DFT results

Within the Boltzmann equation for a metal (r2SCAN, scaled by Ziman's formula, with PBEsol's spin-orbit correction), hexagonal Hf3Ta2CuSn3 (P6_3/mcm, hexagonal) (spin-orbit: if heavy) is found to have a phonon contribution to the resistivity at 77 K from Ziman's formula with the r2SCAN functional and any spin-orbit coupling (SOC) correction of 21.95 μΩ·cm.

orthorhombic CsTi4Ge2Si2Te4 (C222, orthorhombic) was studied in the Boltzmann equation for a metal (r2SCAN, scaled by Ziman's formula, with PBEsol's spin-orbit correction), where its phonon contribution to the resistivity at 77 K from Ziman's formula with the r2SCAN functional and any spin-orbit coupling (SOC) correction equals 3.12 μΩ·cm.

hexagonal TaP (P-6m2, hexagonal) (spin-orbit: if heavy) was studied in the Boltzmann equation for a metal (r2SCAN, scaled by Ziman's formula, with PBEsol's spin-orbit correction), where its phonon contribution to the resistivity at 77 K from Ziman's formula with the r2SCAN functional and any spin-orbit coupling (SOC) correction equals 3.15 μΩ·cm.

Within the Boltzmann equation for a metal (r2SCAN, scaled by Ziman's formula, with PBEsol's spin-orbit correction), Na2AgSb2 (C2/m) is found to have a phonon contribution to the resistivity at 77 K from Ziman's formula with the r2SCAN functional and any spin-orbit coupling (SOC) correction of 10.21 μΩ·cm.

Within the Boltzmann equation for a metal (r2SCAN, scaled by Ziman's formula, with PBEsol's spin-orbit correction), WB2 (R-3m) (spin-orbit: if heavy) is found to have a phonon contribution to the resistivity at 77 K from Ziman's formula with the r2SCAN functional and any spin-orbit coupling (SOC) correction of 0.84 μΩ·cm.

Within the Boltzmann equation for a metal (r2SCAN, scaled by Ziman's formula, with PBEsol's spin-orbit correction), tetragonal Pd2AgHg (I4/mmm, tetragonal) (spin-orbit: if heavy) is found to have a phonon contribution to the resistivity at 77 K from Ziman's formula with the r2SCAN functional and any spin-orbit coupling (SOC) correction of 0.49 μΩ·cm.

ScZr4Os5 (P4/m) was studied in the Boltzmann equation for a metal (r2SCAN, scaled by Ziman's formula, with PBEsol's spin-orbit correction), where its phonon contribution to the resistivity at 77 K from Ziman's formula with the r2SCAN functional and any spin-orbit coupling (SOC) correction equals 0.53 μΩ·cm.

Within the Boltzmann equation for a metal (r2SCAN, scaled by Ziman's formula, with PBEsol's spin-orbit correction), trigonal Mg2HfN2 (P-3m1, trigonal) (spin-orbit: if heavy) is found to have a phonon contribution to the resistivity at 77 K from Ziman's formula with the r2SCAN functional and any spin-orbit coupling (SOC) correction of 1.20 μΩ·cm.

Within the Boltzmann equation for a metal (r2SCAN, scaled by Ziman's formula, with PBEsol's spin-orbit correction), trigonal Th2CF2 (P-3m1, trigonal) (spin-orbit: if heavy) is found to have a phonon contribution to the resistivity at 77 K from Ziman's formula with the r2SCAN functional and any spin-orbit coupling (SOC) correction of 6.46 μΩ·cm.

cubic Sc3SnN (Pm-3m, cubic) (spin-orbit: if heavy) was studied in the Boltzmann equation for a metal (r2SCAN, scaled by Ziman's formula, with PBEsol's spin-orbit correction), where its phonon contribution to the resistivity at 77 K from Ziman's formula with the r2SCAN functional and any spin-orbit coupling (SOC) correction equals 3.55 μΩ·cm.

ScHfB4 (P6/mmm) (spin-orbit: if heavy) was studied in the Boltzmann equation for a metal (r2SCAN, scaled by Ziman's formula, with PBEsol's spin-orbit correction), where its phonon contribution to the resistivity at 77 K from Ziman's formula with the r2SCAN functional and any spin-orbit coupling (SOC) correction equals 0.35 μΩ·cm.

hexagonal MgHfH4 (P6_3mc, hexagonal) was studied in the Boltzmann equation for a metal (r2SCAN, scaled by Ziman's formula, with PBEsol's spin-orbit correction), where its phonon contribution to the resistivity at 77 K from Ziman's formula with the r2SCAN functional and any spin-orbit coupling (SOC) correction equals 3.05 μΩ·cm.

Within the Boltzmann equation for a metal (r2SCAN, scaled by Ziman's formula, with PBEsol's spin-orbit correction), rhombohedral Ti2TlC (R-3m, rhombohedral) (spin-orbit: if heavy) is found to have a phonon contribution to the resistivity at 77 K from Ziman's formula with the r2SCAN functional and any spin-orbit coupling (SOC) correction of 1.68 μΩ·cm.

rhombohedral Na2ScIn3Te6 (R-3m, rhombohedral) was studied in the Boltzmann equation for a metal (r2SCAN, scaled by Ziman's formula, with PBEsol's spin-orbit correction), where its phonon contribution to the resistivity at 77 K from Ziman's formula with the r2SCAN functional and any spin-orbit coupling (SOC) correction equals 13.61 μΩ·cm.

Within the Boltzmann equation for a metal (r2SCAN, scaled by Ziman's formula, with PBEsol's spin-orbit correction), ZrSi2-type HfSi2 (spin-orbit: if heavy) is found to have a phonon contribution to the resistivity at 77 K from Ziman's formula with the r2SCAN functional and any spin-orbit coupling (SOC) correction of 1.94 μΩ·cm.

trigonal SrHf2N3 (P-3m1, trigonal) (spin-orbit: if heavy) was studied in the Boltzmann equation for a metal (r2SCAN, scaled by Ziman's formula, with PBEsol's spin-orbit correction), where its phonon contribution to the resistivity at 77 K from Ziman's formula with the r2SCAN functional and any spin-orbit coupling (SOC) correction equals 2.62 μΩ·cm.

Within the Boltzmann equation for a metal (r2SCAN, scaled by Ziman's formula, with PBEsol's spin-orbit correction), hexagonal CsHf3Bi4Sb (P6/mmm, hexagonal) (spin-orbit: if heavy) is found to have a phonon contribution to the resistivity at 77 K from Ziman's formula with the r2SCAN functional and any spin-orbit coupling (SOC) correction of 12.81 μΩ·cm.

Within the Boltzmann equation for a metal (r2SCAN, scaled by Ziman's formula, with PBEsol's spin-orbit correction), orthorhombic HfB (Cmcm, orthorhombic) (spin-orbit: if heavy) is found to have a phonon contribution to the resistivity at 77 K from Ziman's formula with the r2SCAN functional and any spin-orbit coupling (SOC) correction of 2.07 μΩ·cm.

Within the Boltzmann equation for a metal (r2SCAN, scaled by Ziman's formula, with PBEsol's spin-orbit correction), hexagonal Hf4BeB7 (P-6m2, hexagonal) (spin-orbit: if heavy) is found to have a phonon contribution to the resistivity at 77 K from Ziman's formula with the r2SCAN functional and any spin-orbit coupling (SOC) correction of 0.60 μΩ·cm.

hexagonal Ta5N6 (P6_3/mcm, hexagonal) was studied in the Boltzmann equation for a metal (r2SCAN, scaled by Ziman's formula, with PBEsol's spin-orbit correction), where its phonon contribution to the resistivity at 77 K from Ziman's formula with the r2SCAN functional and any spin-orbit coupling (SOC) correction equals 23.32 μΩ·cm.

Within the Boltzmann equation for a metal (r2SCAN, scaled by Ziman's formula, with PBEsol's spin-orbit correction), rhombohedral Ta3Ru2 (R-3m, rhombohedral) (spin-orbit: if heavy) is found to have a phonon contribution to the resistivity at 77 K from Ziman's formula with the r2SCAN functional and any spin-orbit coupling (SOC) correction of 20.77 μΩ·cm.

AuCd-type MoIr (spin-orbit: if heavy) was studied in the Boltzmann equation for a metal (r2SCAN, scaled by Ziman's formula, with PBEsol's spin-orbit correction), where its phonon contribution to the resistivity at 77 K from Ziman's formula with the r2SCAN functional and any spin-orbit coupling (SOC) correction equals 1.75 μΩ·cm.

Within the Boltzmann equation for a metal (r2SCAN, scaled by Ziman's formula, with PBEsol's spin-orbit correction), tetragonal RuPtAl2 (P4/mmm, tetragonal) (spin-orbit: if heavy) is found to have a phonon contribution to the resistivity at 77 K from Ziman's formula with the r2SCAN functional and any spin-orbit coupling (SOC) correction of 0.49 μΩ·cm.

Within the Boltzmann equation for a metal (r2SCAN, scaled by Ziman's formula, with PBEsol's spin-orbit correction), tetragonal HfPd4Al (I4/mmm, tetragonal) (spin-orbit: if heavy) is found to have a phonon contribution to the resistivity at 77 K from Ziman's formula with the r2SCAN functional and any spin-orbit coupling (SOC) correction of 2.68 μΩ·cm.